{"compound": "tetragonal RhAsO₄", "space_group": "I4₁md, no. 109", "method": "r²SCAN", "electron band mass [mₑ]": 0.64}
{"compound": "cubic MnS₂", "space_group": "Fd3̄m, no. 227", "method": "r²SCAN", "R(450 nm) [%]": 39, "R(550 nm) [%]": 43, "R(633 nm) [%]": 48, "R(650 nm) [%]": 49}
{"compound": "tetragonal RhAl₄Ge", "space_group": "I4₁/amd, no. 141", "method": "r²SCAN", "Re(ε) at 633 nm": 12, "imaginary permittivity ε″ at 633 nm": 19}
{"compound": "monoclinic Ba₆Rh₂Au", "space_group": "C2/m, no. 12", "method": "r²SCAN", "formation enthalpy [eV per atom]": -0.30}
{"compound": "orthorhombic TiPTe", "space_group": "Immm, no. 71", "method": "r²SCAN", "absorptive part of the interband relative permittivity at 3 eV": 21, "absorptive part of the interband relative permittivity at 5 eV": 8.5}
{"compound": "triclinic C₃₂H₄₀N₂O₄", "space_group": "P1, no. 1", "method": "r2SCAN+rVV10", "n(N 2p) per atom summed over filled states": 3.3, "occupied N 2p band center relative to the valence band maximum [eV]": -4.84}
{"compound": "rhombohedral Y₇PdBr₁₂", "space_group": "R3̄, no. 148", "method": "r2SCAN+rVV10", "mean Bader atomic volume of yttrium [Å³]": 16.4, "mean Bader atomic volume of palladium [Å³]": 37.4, "mean Bader atomic volume of bromine [Å³]": 37.7}
{"compound": "tetragonal YCo₂GeB", "space_group": "I4mm, no. 107", "method": "r²SCAN", "Re(ε) at 633 nm": 0.98, "imaginary permittivity ε″ at 633 nm": 15}